Formula	Symmetry	System	Method	Result	experiment
silver gallium telluride (AgGaTe2)	I-42d	temperature: 600, bands: hse06, carriers: electrons, doping: 19	strained cells' levels (r2SCAN, without spin-orbit coupling)	CBM deformation potential E_def 6.5 eV	-
Rb4TeO5	P-1	-	hybrid DFT (HSE06)	calculated VBM–CBM gap 3.25 eV	-
MgCd4Ge2Te4Se3	P3m1	-	r2SCAN+rVV10	mass density 5.52 g/cm^3; cohesive energy 2.93 eV atom⁻¹	-
tellurium dioxide (TeO2)	P3_221	-	DFT (r2SCAN)	formation energy from the elements -1.05 eV atom⁻¹	TeO2 (P41212): formation enthalpy = -77.3 kcal/mol (298 K)
NaLiCa4Sb2O2	I4/mmm	-	r2SCAN+rVV10	volume 20.2 A^3/atom	-
Dy6UO12	P2_1/c	-	DFT (r2SCAN)	formation energy from the elements -3.82 eV atom⁻¹	-
PdCu6Zn	Fm-3m	(111) surface plane	DFT (r2SCAN)	specific surface energy 1.46 J m⁻²	-
Li5CaLaTe2	P4/nmm	-	DFT (r2SCAN)	variation of reflectance R with polarisation at 800 nm 5 points	-